{"formula": "Sr2Ba3CdPb2Te8", "sg": "C2/m", "xc": "DFT (PBEsol)", "formation enthalpy [eV per atom]": -1.16}
{"formula": "Al2Ti", "sg": "P6_3/mmc", "xc": "BEEF-vdW", "remark": "doubtful: it includes the strain energy of another functional's geometry", "formation enthalpy [eV per atom]": -0.35}
{"formula": "Se3Sn2TaTe5V", "sg": "Pm", "xc": "rev-vdW-DF2", "formation enthalpy [eV per atom]": -0.31}
{"formula": "InPd2Sb", "sg": "P2_1/c", "xc": "DFT-LDA", "remark": "doubtful: it includes the strain energy of another functional's geometry", "formation enthalpy [eV per atom]": -0.49}
{"formula": "Re2SSe3", "sg": "P-1", "case": "two-dimensional crystal, 1 layer", "xc": "optB88-vdW", "remark": "doubtful: it includes the strain energy of another functional's geometry", "formation enthalpy [eV per atom]": -0.37}
{"formula": "TaV2Ir3Rh3Co3", "sg": "P-1", "xc": "HSE06 hybrid DFT", "formation enthalpy [eV per atom]": -0.30}
{"formula": "pyrite-type GeN2", "sg": "Pa-3", "xc": "HSE06 hybrid DFT", "remark": "doubtful", "formation enthalpy [eV per atom]": 0.28}
{"formula": "Co2PdNi2", "sg": "R-3m", "xc": "PET-OMat-S (machine-learned potential)", "formation enthalpy [eV per atom]": 0.06}
{"formula": "CaIrSr2", "sg": "Pnma", "xc": "HSE06 hybrid DFT", "remark": "doubtful: it includes the strain energy of another functional's geometry", "formation enthalpy [eV per atom]": -0.18}
{"formula": "Nb2Mo2S3Se5", "sg": "Cm", "xc": "rVV10", "formation enthalpy [eV per atom]": -0.84}
{"formula": "Au8Ba3Sn3", "sg": "C2/m", "xc": "PET-OMat-S (machine-learned potential)", "formation enthalpy [eV per atom]": -0.57}
{"formula": "Mn2Pd3Au6", "sg": "C2/m", "xc": "r2SCAN meta-GGA", "formation enthalpy [eV per atom]": -0.29}
{"formula": "ScAgTiSeS3", "sg": "C2/m", "xc": "r2SCAN meta-GGA", "formation enthalpy [eV per atom]": -1.42}
{"formula": "IrNi2Zn3Zr3", "sg": "P-62m", "xc": "DFT (PBEsol)", "formation enthalpy [eV per atom]": -0.48}
{"formula": "SeTe3Zn4", "sg": "P3m1", "xc": "HSE06 hybrid DFT", "remark": "doubtful: it includes the strain energy of another functional's geometry", "formation enthalpy [eV per atom]": -0.65}
{"formula": "CsRbSnBr6", "sg": "F-43m", "xc": "DFT-LDA", "formation enthalpy [eV per atom]": -1.58}